GaSe in P63/mmc, +1% biaxial strain in the (11-20) plane by MS2 -> computed energy gap 0.0 eV; vs lab value: unstrained GaSe (phase not stated): band gap 2.02 eV (298 K)
Fe2Ni2PdPt3 in Pmmm by MACE-MPA-0 (machine-learned potential) -> GH 87.81 GPa, VRH Young's modulus 230.6 GPa, Hill-averaged Poisson ratio 0.313, polycrystalline longitudinal sound velocity 4.814 km/s, shear sound speed (polycrystalline) 2.512 km/s, θD from the mean sound velocity 349.4 K
CdMgO3Zn in P3m1, +1% equibiaxial strain in (0001), other strain components zero by revPBE+D3(BJ) -> computed smallest direct gap 0.216 eV
Al3Pt2 in P-3m1, under 8 GPa pressure by GGA-PBE -> relative volume change -4.582 %
O5Ta2 in C2/m, -1.5% (001) biaxial strain by optB88-vdW -> ΔE vs. the undeformed cell 7.966 meV atom⁻¹, ⟨σ∥⟩ (tension positive) -6.422 GPa
FeCo3Se8 in R-3 by PET-OMat-S (machine-learned potential) -> lowest zone-center optical phonon frequency (negative if imaginary) 106.9 cm^-1
NiO in P42/mmc, +1% uniaxial strain along [100] by rigid-ion Morse (force field) -> ΔE vs. the undeformed cell 0.953 meV atom⁻¹, applied uniaxial stress (σ > 0 for tension) 2.563 GPa
ordered Ge0.4Si0.6 in C2/m, +2% (001) biaxial strain by PET-MAD-S 1.6 (machine-learned potential) -> cell volume per atom 22 Å3/atom
MoRe2S5Se, 2D slab by GGA-PBEsol (remark: doubtful) -> electron affinity (EA) 4.5 eV
InGa3Se4 in P3m1, +2% biaxial strain in the (0001) plane by PBE+D3(BJ) (remark: doubtful: the gap is so narrow that the bands may be crossed or inverted) -> computed energy gap 0.1 eV
GeSi3 in P3m1, +3% biaxial strain in the (0001) plane, other dimensions held by GGA-PBE -> lowest zone-center optical phonon frequency (negative if imaginary) 88.24 cm^-1
C2MgMnO6 in R-3 by GGA-PBEsol -> GH 53.98 GPa, VRH Young's modulus 139.3 GPa, elastic stiffness coefficient c11 231.8 GPa, elastic stiffness coefficient c12 85.70 GPa, elastic stiffness coefficient c13 67.88 GPa, elastic stiffness coefficient c33 133.8 GPa
Ge2PbSe4Sn in Pm, +0.75% (001) biaxial strain by rVV10 -> distance from selenium to the furthest atom in its first coordination sphere 3.527 Å, strain along the (001) plane normal -0.384 %
tetragonal perovskite O3SnSr, +3% (100) biaxial strain by GGA-PBEsol -> ⟨σ∥⟩ (tension positive) 7.529 GPa
CoCuNb2 in P4/mmm, uniaxial strain ∥ [110]: -2% by GGA-PBE -> cell volume per atom 15 Å3/atom
CN3Nb2Ti2 in Pmmm by GGA-PBEsol -> cell volume per atom 10 Å3/atom
Fe3PtNi8 in Pmmm, +3% biaxial strain in the (100) plane by EAM (force field) -> ΔE vs. the undeformed cell 6.782 meV atom⁻¹, ⟨σ∥⟩ (tension positive) 2.586 GPa
Ba2F2Mn2OSe2 in I4/mmm, spin-polarized, FM by GGA-PBE -> net spin moment 1.1 Bohr magnetons per atom
Cd2Hg3S3Te3Zn in Cm, +1% (001) biaxial strain by GGA-PBEsol -> computed energy gap 0.0 eV
FeNiPt in P3m1, -1% (0001) biaxial strain by GGA-PBE -> strain along the (0001) plane normal 0.717 %
ordered W0.5Mo0.5O3 in Pm, +1% (001) biaxial strain by rev-vdW-DF2 (remark: doubtful) -> orientationally averaged effective hole mass (harmonic average) 1.835 m₀
Ge4SSe3 in Pm, at 2 GPa by GLLB-SC -> computed smallest direct gap 1.415 eV
Fe in Im-3m, ferromagnetic (001) planes stacked antiferromagnetically by GGA-PBEsol -> net spin moment 0.0 Bohr magnetons per atom; vs lab value: Fe (Im-3m): saturation moment per atom 2.22 μB (ground state)
AlAs2I2V in Cm by LDA -> density of electronic states g(E) within roughly 0.2 eV on either side of the Fermi level 0.542 states/eV per atom, largest atomic spin magnetic moment 0.000 μ_B